Calculated properties

We ran PBEsol on AcScTeO$_{6}$ [P312, #149] (uniaxial strain ∥ [0001]: +2%) (remark: without LO-TO splitting) and found that its highest zone-center phonon frequency is 672 cm-1.

We ran PBEsol on tungsten titanium oxide (WTi$_{2}$O$_{6}$) [C2, #5] and found that its volume is 20.8 Å³/atom.

We ran r2SCAN on lanthanum yttrium aluminum carbide (La$_{3}$Y$_{3}$Al$_{2}$C$_{2}$) [Fmmm, #69] (remark: doubtful: the cell and its end members may not have kept one structure) and found that its energy of mixing from Y3AlC and La3AlC in the Pm-3m structure is 40.31 meV/atom.

When magnesium zinc tungsten arsenide (MgZn$_{2}$WAs$_{4}$) [I$\bar{4}$2m, #121] is calculated with SOGGA11, the formation energy is -0.01 eV/atom.

When BeZnCd4S6 [Cm] is calculated with HSE06, the volume is 22.2 Å³/atom.

We ran r2SCAN on LiTl2AlCl6 [Fm-3m] (remark: doubtful) and found that its hole mass (harmonic mean over directions) is 1.196 m_e.

When intermetallic MgZrIrIn [F$\bar{4}$3m, #216] (biaxial ε$_{∥}$ = -1.5%, (001) plane) is calculated with r2SCANh, the calculated smallest direct gap is 1.999 eV, the energy relative to the unstrained cell is 3.190 meV/atom and the mean in-plane stress, positive in tension is -1.824 GPa.

When Ir7Cu [Fm-3m] is calculated with r2SCAN (remark: doubtful), the density of states within about 0.2 eV of the Fermi level is 1.280 states/eV per atom.

When SnPb$_{3}$Ge$_{4}$Si$_{4}$ [P1, #1] is calculated with r2SCAN, the calculated band gap is 0.00 eV.

We ran r2SCAN on mercury zinc telluride (HgZn$_{2}$Te$_{3}$) [C2, #5] and found that its formation energy is -0.32 eV/atom.

We ran LDA on Sn$_{3}$SiGe$_{4}$ [Cm, #8] (0.5 GPa) and found that its density of states within about 0.2 eV of the Fermi level is 0.072 states/eV per atom.

We ran rMS-RPBEl on InGa$_{6}$P$_{5}$As$_{2}$ [R3m, #160] (uniaxial strain ∥ [11$\bar{2}$0]: -2.25%) and found that its calculated smallest direct gap is 0.550 eV.

When HfZrO$_{4}$ (HZO) [Pc, #7] (biaxial ε$_{∥}$ = +1%, (001) plane) is calculated with r2SCAN, the lowest optical phonon at the zone centre (negative if imaginary) is 121.2 cm⁻¹, the mean electronic relative permittivity is 4.874 and the long-wavelength refractive index (mean over directions) is 2.208.

When ReWS$_{3}$Se [P3m1, #156] is calculated with HSE06+D3(BJ), the density of states within about 0.2 eV of the Fermi level is 0.344 states/eV per atom, the shear modulus (Hill average) is 51.66 GPa, the Young's modulus (Hill average) is 125.8 GPa, the elastic constant C11 is 224.2 GPa, the elastic constant C12 is 26.97 GPa and the elastic constant C13 is 36.00 GPa.

We ran HSE06 on Ba2OPo [P4/nmm] and found that its calculated band gap is 2.43 eV.

We ran HISS on intermetallic RuAg$_{4}$ [R$\bar{3}$m, #166] (in the unit cell of RuPt$_{4}$) (remark: doubtful) and found that its largest spin moment on one atom is 1.508 μB.

When GaB$_{3}$N$_{3}$P [R3m, #160] is calculated with PBEsol, the lowest optical phonon at the zone centre (negative if imaginary) is 132.6 cm⁻¹.

When zinc niobium boride (ZnNb$_{2}$B$_{6}$) [P6/mmm, #191] is calculated with HSEsol, the volume is 8.9 Å³/atom.

We ran PET-OMAD-S (machine-learned potential) on K$_{2}$Mg$_{2}$PAs [P4mm, #99] and found that its shear modulus (Hill average) is 19.45 GPa, its Young's modulus (Hill average) is 47.55 GPa, its elastic constant C11 is 67.80 GPa, its elastic constant C12 is 8.53 GPa, its elastic constant C13 is 16.23 GPa and its elastic constant C33 is 42.51 GPa.

We ran r2SCAN+D3(BJ)-ATM on LiTa2NbO8 [Cm] (remark: doubtful) and found that its hole mass (harmonic mean over directions) is 3.897 m_e.

When cesium thallium titanium fluoride (CsTlTiF$_{6}$) [P312, #149] is calculated with r2SCAN (remark: doubtful: two programs disagree under PBEsol), the lattice constant c is 5.571 Å.

We ran r2SCAN on strontium platinum silver germanide (SrPtAgGe$_{2}$) [I$\bar{4}$m2, #119] and found that its lowest optical phonon at the zone centre (negative if imaginary) is 28.99 cm⁻¹.

We ran r2SCAN on Ca$_{2}$VAsO$_{7}$ [Cm, #8] and found that its calculated band gap is 3.97 eV.

When intermetallic CaAuAg [Imm2, #44] is calculated with r2SCAN, the density of states within about 0.2 eV of the Fermi level is 0.327 states/eV per atom.

We ran r2SCAN+D3(BJ) on calcium lithium indium sulfide (CaLi$_{2}$InS$_{4}$) [I$\bar{4}$2m, #121] (in the unit cell of CaAg$_{2}$InS$_{4}$) and found that its calculated band gap is 0.00 eV.

When La$_{2}$CuAgPt$_{4}$Zn$_{4}$ [P2/m, #10] is calculated with SevenNet-0 (machine-learned potential), the volume is 18.4 Å³/atom.

When intermetallic MoNi$_{2}$ [P6/mmm, #191] is calculated with r2SCAN+rVV10, the density of states within about 0.2 eV of the Fermi level is 0.799 states/eV per atom and the mean Fermi velocity is 4.359 10⁵ m/s.

We ran GAM on RuSe$_{2}$ (ruthenium diselenide) [P4$_{2}$/mnm, #136] (remark: without LO-TO splitting) and found that its highest zone-center phonon frequency is 236 cm-1.

When HfTe$_{2}$ (hafnium ditelluride) [P6$_{3}$mc, #186] is calculated with LDA, the lowest optical phonon at the zone centre (negative if imaginary) is 19.31 cm⁻¹.

We ran MS-B86bl on Ag5Al [P4/mmm] (at 1.5 GPa) and found that its volume is 16.6 Å³/atom.

We ran HISS+SOC on Ta$_{6}$CSb [R$\bar{3}$, #148] and found that its volume is 16.8 Å³/atom.

We ran PET-OMat-S (machine-learned potential) on CdO [Fm-3m] (-1.6% uniaxial strain along [001]) and found that its energy relative to the unstrained cell is 1.275 meV/atom and its uniaxial stress, positive in tension is -1.873 GPa.